Simulation summary

WSnO4 (P4/mmm)
functional: r2SCAN meta-GGA
calculated band gap: 0.00 eV
observed: WSnO4 (β, cubic, P213): band gap 2.6 eV

SrHfBi2Sb2 (Aem2), +1.5% biaxial strain in the (100) plane
functional: DFT (PBEsol)
lattice constant a: 18.37 Å
b: 6.290 Å
unit-cell parameter c: 6.164 Å
crystallographic density Dx: 8.650 g cm⁻³
⟨dNN⟩: 3.054 Å
shortest Sr–X distance (X in the first shell): 3.346 Å

MoNbN2 (P-6m2), -1.6% [0001] uniaxial strain
functional: revPBE
density of states within about 0.2 eV of the Fermi energy: 0.450 states/eV per atom
avg. Fermi velocity vF: 4.028 10⁵ m/s

IrCoSi2 (P2_1), -1% [100] uniaxial strain
functional: DFT (PBEsol)
average volume per atom: 12.0 Å^3/atom

Ti3V2C2N3 (R3m), +5.4% shear deformation between [0001] and [1-100]
functional: PET-OMat-S (machine-learned potential)
E(ε) − E(0): 14.75 meV atom⁻¹
shear stress component: 9.524 GPa

LiCuF2 (P4/mmm)
functional: DFT (PBEsol)
average volume per atom: 10.3 Å^3/atom

CdHgTe2 (P4/mmm)
functional: r2SCAN meta-GGA
lattice constant a: 4.314 Å
unit-cell parameter c: 6.071 Å
crystallographic density Dx: 8.350 g cm⁻³
⟨dNN⟩: 3.035 Å

La7Mn2Al (P4/mbm)
functional: DFT (PBE)
calculated band gap on the k-point mesh, which may exceed the true gap (0 if below 0.1 eV): 0.00 eV

TaRuAlCo (Pmmm)
functional: DFT (PBEsol)
crystallographic density Dx: 11.22 g cm⁻³
⟨dNN⟩: 2.595 Å
lattice constant a: 3.061 Å
b: 4.191 Å
unit-cell parameter c: 4.245 Å
average distance from the Al site to its 12 nearest neighbors: 2.732 Å

Zn5SeTe4 (R3m)
functional: r2SCAN meta-GGA
lattice constant a: 4.264 Å
unit-cell parameter c: 52.14 Å
crystallographic density Dx: 5.560 g cm⁻³
⟨dNN⟩: 2.585 Å

B5P2As2Sb (I-4m2)
functional: DFT (PBE)
electron effective mass: 0.35 m0

CsRbFe4As4 (Cmmm), (100) plane strained biaxially by -3.6%
functional: DFT (PBEsol)
total magnetic moment per atom: 0.30 μB per atom